Task: estimate the GGA-PBEsol result for copper beryllium boride (Cu2Be3B) in R-3m.
Answer: total magnetic moment per atom 0.00 μB/atom

Task: estimate the r²SCAN result for Si8BC6N in P21/m.
Answer: total magnetic moment per atom 0.00 μB/atom

Task: estimate the GGA-PBEsol result for PbCu16Be7Ge8Te32 in P-4.
Answer: total magnetic moment per atom 0.00 μB/atom

Q: What does r²SCAN+rVV10 give for Rb3Zn4GaF12 in I4mm?
A: The total magnetic moment per atom is 0.00 μB/atom.